Computed values

Calculations on Ta3SnC4 (Pm) with TM (remark: doubtful: it includes the strain energy of another functional's geometry) yield an energy of formation of 0.50 eV/atom.
Calculations on MgSn2Se3 (C2/m, no. 12) (C2/m order) with r²SCAN (remark: doubtful) yield a hole mass (harmonic mean over directions) of 0.232 m_e.
Calculations on La3Pt2N3P2 (I4/mmm, no. 139) with MACE-MPA-0 (machine-learned potential) (remark: without LO-TO splitting) yield a top optical phonon of 758 cm-1.
Calculations on CuInGe2O6 (R3, no. 146) with PBEsol yield an energy of formation of -1.47 eV/atom.
With BEEF-vdW, we obtain for Ti4PbSiN2 (P-6m2, no. 187) a density of states within about 0.2 eV of the Fermi level of 0.718 states/eV per atom.
With LDA+SOC, we obtain for CI4 (I-42m, no. 121) (remark: doubtful) a hole mass (harmonic mean over directions) of 1.313 m_e.
Calculations on SrVS3 (Pm-3m, no. 221) (on the lattice of SrSiS3) with SCAN yield a density of states within about 0.2 eV of the Fermi level of 0.658 states/eV per atom, a spin polarisation near the Fermi level of 81.29 % and a largest spin moment on one atom of 1.118 μB.
Calculations on CaGe2P2 (R-3m, no. 166) (+1.6% biaxial strain in the (0001) plane) with HSE06 yield a calculated band gap of 0.00 eV.